{"formula": "exchange reaction BBr3(g) + SiCl4(g) → BBr2Cl(g) + SiBrCl3(g)", "xc": "ωB97M-V//ωB97X-D3(BJ)", "remark": "not checked against measurements", "ΔH of reaction at 298 K [kJ mol⁻¹]": -4.4, "Gibbs free energy change for the reaction at 100 °C and 1 bar [kJ mol⁻¹]": -12.1, "Gibbs free energy change for the reaction at 200 °C and 1 bar [kJ mol⁻¹]": -14.1, "Gibbs free energy change for the reaction at 300 °C and 1 bar [kJ mol⁻¹]": -16.1, "Gibbs free energy change for the reaction at 400 °C and 1 bar [kJ mol⁻¹]": -18.1}
{"formula": "the gas-phase ligand exchange ScBr3 + In(CH3)3 → Sc(CH3)Br2 + In(CH3)2Br", "xc": "ωB97M-V//ωB97X-D3(BJ)", "remark": "not checked against measurements", "ΔH of reaction at 298 K [kJ mol⁻¹]": 34.9, "Gibbs free energy change for the reaction at 100 °C and 1 bar [kJ mol⁻¹]": 29.2, "Gibbs free energy change for the reaction at 200 °C and 1 bar [kJ mol⁻¹]": 27.5, "Gibbs free energy change for the reaction at 300 °C and 1 bar [kJ mol⁻¹]": 25.7, "Gibbs free energy change for the reaction at 400 °C and 1 bar [kJ mol⁻¹]": 23.9}
{"formula": "exchange reaction HfH3Cl(g) + SiH4(g) → HfH4(g) + SiH3Cl(g)", "xc": "PW6B95-D3(BJ)//ωB97X-D3(BJ)", "remark": "not checked against measurements", "ΔH of reaction at 298 K [kJ mol⁻¹]": 139.5}
{"formula": "exchange reaction TaH2F3(g) + SiH4(g) → TaH3F2(g) + SiH3F(g)", "xc": "CCSD(T)//ωB97X-D3(BJ)", "remark": "not checked against measurements", "ΔH of reaction at 298 K [kJ mol⁻¹]": 38.6}
{"formula": "exchange reaction AlH2F(g) + SiH4(g) → AlH3(g) + SiH3F(g)", "xc": "PW6B95-D3(BJ)//ωB97X-D3(BJ)", "remark": "not checked against measurements", "ΔH of reaction at 298 K [kJ mol⁻¹]": 65.0}
{"formula": "gas-phase protolysis WH2Cp2 + (CH3)2NNH2 → WH(CH3N(CH3)NH)Cp2 + H2", "xc": "ωB97M-V//ωB97X-D3(BJ)", "remark": "this method missed its lab check on transition metals' reaction enthalpies", "ΔH of reaction at 298 K [kJ mol⁻¹]": 41.5, "Gibbs free energy change for the reaction at 100 °C and 1 bar [kJ mol⁻¹]": 63.6, "Gibbs free energy change for the reaction at 200 °C and 1 bar [kJ mol⁻¹]": 69.5, "Gibbs free energy change for the reaction at 300 °C and 1 bar [kJ mol⁻¹]": 75.1, "Gibbs free energy change for the reaction at 400 °C and 1 bar [kJ mol⁻¹]": 80.5}
{"formula": "reaction of gaseous PtH(CH3)(cod) with BH3 to give PtH2(cod) and BH2CH3", "case": "cod: 1,5-cyclooctadiene", "xc": "PW6B95-D3(BJ)//ωB97X-D3(BJ)", "remark": "not checked against measurements", "ΔH of reaction at 298 K [kJ mol⁻¹]": -57.4}
{"formula": "exchange reaction W(CH3)2F4(g) + Al(CH3)3(g) → W(CH3)3F3(g) + Al(CH3)2F(g)", "xc": "ωB97M-V//ωB97X-D3(BJ)", "remark": "not checked against measurements", "ΔH of reaction at 298 K [kJ mol⁻¹]": -50.2, "Gibbs free energy change for the reaction at 100 °C and 1 bar [kJ mol⁻¹]": -52.0, "Gibbs free energy change for the reaction at 200 °C and 1 bar [kJ mol⁻¹]": -52.9, "Gibbs free energy change for the reaction at 300 °C and 1 bar [kJ mol⁻¹]": -53.8, "Gibbs free energy change for the reaction at 400 °C and 1 bar [kJ mol⁻¹]": -54.8}
{"formula": "the gas-phase ligand exchange Zr(C2H5)F3 + Zn(C2H5)2 → Zr(C2H5)2F2 + Zn(C2H5)F", "xc": "PBE0-D3(BJ)//ωB97X-D3(BJ)", "remark": "not checked against measurements", "ΔH of reaction at 298 K [kJ mol⁻¹]": 111.8}
{"formula": "gas-phase silylation Pt(MeCp)(CH3)3 + SiHCl3 → Pt(SiCl3)(MeCp)(CH3)2 + CH4", "xc": "PW6B95-D3(BJ)//ωB97X-D3(BJ)", "remark": "not checked against measurements", "ΔH of reaction at 298 K [kJ mol⁻¹]": -159.0}
{"formula": "protonolysis reaction WBr5(g) + HCl(g) → WBr4Cl(g) + HBr(g)", "xc": "PBE0-D3(BJ)//ωB97X-D3(BJ)", "remark": "the same calculation in ωB97M-V missed its lab check on transition metals' reaction enthalpies; strong spin-orbit coupling is left out", "ΔH of reaction at 298 K [kJ mol⁻¹]": 1.7}
{"formula": "the gas-phase protolysis Ir(CH2CHCHCH2)Cp + CH3OH → Ir(CH2CHCHCH2)(CH3O) + CpH", "xc": "PBE0-D3(BJ)//ωB97X-D3(BJ)", "remark": "the same calculation in ωB97M-V missed its lab check on transition metals' reaction enthalpies", "ΔH of reaction at 298 K [kJ mol⁻¹]": 175.8}
{"formula": "the gas-phase protolysis Ta(OH)Br4 + H2O → Ta(OH)2Br3 + HBr", "xc": "PW6B95-D3(BJ)//ωB97X-D3(BJ)", "remark": "the same calculation in ωB97M-V missed its lab check on transition metals' reaction enthalpies", "ΔH of reaction at 298 K [kJ mol⁻¹]": -5.6}
{"formula": "protonolysis reaction Rh(CH2CHCH2)(CO)2 + CH3C(O)OH → Rh(CH3C(O)O)(CO)2 + CH3CHCH2 in the gas phase", "xc": "PW6B95-D3(BJ)//ωB97X-D3(BJ)", "remark": "the same calculation in ωB97M-V missed its lab check on transition metals' reaction enthalpies", "ΔH of reaction at 298 K [kJ mol⁻¹]": -10.3}
{"formula": "formation of Ti(CH3CH(CH3)O)3(SiH3) and CH3CH(CH3)OH from Ti(CH3CH(CH3)O)4 and SiH4 in the gas phase", "xc": "ωB97M-V//ωB97X-D3(BJ)", "remark": "not checked against measurements", "ΔH of reaction at 298 K [kJ mol⁻¹]": 137.2, "Gibbs free energy change for the reaction at 100 °C and 1 bar [kJ mol⁻¹]": 118.5, "Gibbs free energy change for the reaction at 200 °C and 1 bar [kJ mol⁻¹]": 112.7, "Gibbs free energy change for the reaction at 300 °C and 1 bar [kJ mol⁻¹]": 106.7, "Gibbs free energy change for the reaction at 400 °C and 1 bar [kJ mol⁻¹]": 100.6}
{"formula": "protonolysis reaction AlF3 + CH3C(O)OH → Al(CH3C(O)O)F2 + HF in the gas phase", "xc": "CCSD(T)//ωB97X-D3(BJ)", "ΔH of reaction at 298 K [kJ mol⁻¹]": -49.4}
{"formula": "exchange reaction MoO2Cl2(g) + GeH4(g) → MoH(O)2Cl(g) + GeH3Cl(g)", "xc": "r2SCAN-D4//ωB97X-D3(BJ)", "remark": "not checked against measurements", "ΔH of reaction at 298 K [kJ mol⁻¹]": 74.9}
{"formula": "protonolysis reaction Hf(NH2)2F2(g) + NH3(g) → Hf(NH2)3F(g) + HF(g)", "xc": "CCSD(T)//ωB97X-D3(BJ)", "remark": "the same calculation in ωB97M-V missed its lab check on transition metals' reaction enthalpies", "ΔH of reaction at 298 K [kJ mol⁻¹]": 109.4}
{"formula": "gas-phase oxidative addition NbHCp2 + NH3 → NbH2(NH2)Cp2", "xc": "ωB97M-V//ωB97X-D3(BJ)", "remark": "this method missed its lab check on transition metals' reaction enthalpies", "ΔH of reaction at 298 K [kJ mol⁻¹]": -28.4, "Gibbs free energy change for the reaction at 100 °C and 1 bar [kJ mol⁻¹]": 37.3, "Gibbs free energy change for the reaction at 200 °C and 1 bar [kJ mol⁻¹]": 54.8, "Gibbs free energy change for the reaction at 300 °C and 1 bar [kJ mol⁻¹]": 72.1, "Gibbs free energy change for the reaction at 400 °C and 1 bar [kJ mol⁻¹]": 89.1}
{"formula": "the gas-phase ligand exchange InF3 + Ga(CH3)3 → In(CH3)F2 + Ga(CH3)2F", "xc": "PBE0-D3(BJ)//ωB97X-D3(BJ)", "remark": "not checked against measurements", "ΔH of reaction at 298 K [kJ mol⁻¹]": -98.8}
{"formula": "the gas-phase ligand exchange GaF3 + SiCl(CH3)3 → GaClF2 + SiF(CH3)3", "xc": "CCSD(T)//ωB97X-D3(BJ)", "remark": "not checked against measurements", "ΔH of reaction at 298 K [kJ mol⁻¹]": -75.4}
{"formula": "the gas-phase insertion Pt(MeCp)(CH3)3 + GeH2 → Pt(GeH2CH3)(MeCp)(CH3)2", "xc": "PW6B95-D3(BJ)//ωB97X-D3(BJ)", "remark": "the same calculation in ωB97M-V missed its lab check on transition metals' reaction enthalpies", "ΔH of reaction at 298 K [kJ mol⁻¹]": -262.4}
{"formula": "the gas-phase ligand exchange Nb(CH3)F4 + Al(CH3)3 → Nb(CH3)2F3 + Al(CH3)2F", "xc": "ωB97M-V//ωB97X-D3(BJ)", "remark": "not checked against measurements", "ΔH of reaction at 298 K [kJ mol⁻¹]": -31.9, "Gibbs free energy change for the reaction at 100 °C and 1 bar [kJ mol⁻¹]": -33.9, "Gibbs free energy change for the reaction at 200 °C and 1 bar [kJ mol⁻¹]": -35.0, "Gibbs free energy change for the reaction at 300 °C and 1 bar [kJ mol⁻¹]": -36.2, "Gibbs free energy change for the reaction at 400 °C and 1 bar [kJ mol⁻¹]": -37.4}
{"formula": "protonolysis reaction W(CH3O)Cl5(g) + CH3OH(g) → W(CH3O)2Cl4(g) + HCl(g)", "xc": "CCSD(T)//ωB97X-D3(BJ)", "remark": "the same calculation in ωB97M-V missed its lab check on transition metals' reaction enthalpies", "ΔH of reaction at 298 K [kJ mol⁻¹]": -66.2}